Computed values

Q: What does transition-state theory on r²SCAN+rVV10 give for the etch step (*NH)2(*O)Si(OH) + HF(g) → (*NH)(*O)SiF(OH) + *NH2 (HF breaking the Si-N back bond, with a neighbouring group of the surface as the proton's relay) on non-crystalline Si2N2O with functional groups at areal densities of 1.7 nm⁻² (NH2), 3.4 nm⁻² (OH) and 3.4 nm⁻² (NH) (at the Si that starts bonded to O at 1.62, O at 1.66, N at 1.70 and N at 1.73 Å, whose 1.70 Å bond breaks, 1.18 nm² cell) (remark: this method missed its lab check on barriers; a higher saddle may lie on the way; its edge-sharing tetrahedra may be unusually reactive; one patch of a glass that a learned potential made; one site of one small amorphous model; the surface is metastable, as it has a lower form)?
A: The log10 of the reaction rate per free site in s⁻¹ from the gas phase at 1 Torr and 250 °C is -3.4, the log10 of the reaction rate per free site in s⁻¹ from the gas phase at 1 Torr and 600 °C is -1.1, the log₁₀[k(25 °C)/s⁻¹] for reaction from the adsorbed complex is -11.8, the log₁₀[k(250 °C)/s⁻¹] for reaction from the adsorbed complex is -1.4 and the log₁₀[k(600 °C)/s⁻¹] for reaction from the adsorbed complex is 4.1.

Task: estimate the HSE06-D3(BJ)//r²SCAN+rVV10 result for the etch step (*Si)SiCl3 + H(g) → *Si• + SiHCl3(g) (H• breaking the last Si-Si back bond) on Si(111):H with one H per top Si (1.15 nm² cell) (remark: not checked against measurements).
Answer: E_rxn, isolated reactants to isolated products -0.59 eV, energy of reaction from the isolated reactants to the adsorbed products, without desorption -1.06 eV and product desorption energy 0.47 eV